[ωB97M-V//ωB97X-D3(BJ)] gaseous ZrCl(OEt), name: chloro(ethoxo)zirconium (remark: not checked against measurements; a ground state's spin is unsure): ionization energy (adiabatic) = 6.32 eV, E(neutral) − E(anion) with both at the neutral equilibrium geometry = 0.95 eV, adiabatic electron affinity (AEA) = 1.12 eV
[ωB97M-V//r²SCAN+rVV10] bare amorphous InGaZnO4, etch step CH3Cl(g) → CH3 (on 1 O) + Cl (on 2 Zn) (CH3Cl breaking its C-Cl bond), 1.16 nm² cell (remark: not checked against measurements; one patch of a glass that a learned potential made): E_ads before reaction (negative = bound) = -0.98 eV, energy of the product relative to the separated reactants = -2.43 eV
[PBEsol on HSE06 geometries] wurtzite GaN (space group P63mc), interstitial H, charge 0, spin 1/2, about C3v symmetry, nucleus: N with 4 Ga at 1.94 to 1.98 Å and 1 H at 2.14 Å, 2.14 Å from the atom with the most spin, mean of 3 alike (remark: this charge is never the stable one): isotropic hyperfine parameter A_iso of ¹⁴N = 18.3 MHz, dipolar hyperfine coupling T of ¹⁴N (A∥ = A_iso + 2T) = 3.10 MHz, e²Qq/h (¹⁴N) = 0.21 MHz, Voronoi spin population of the atom = 0.062 electrons
[ωB97X-D3(BJ)] gaseous Si(NEt2)(OMe)2⁺, singlet, cation of: (diethylamido)dimethoxosilicon: zero-point energy correction = 6.225 eV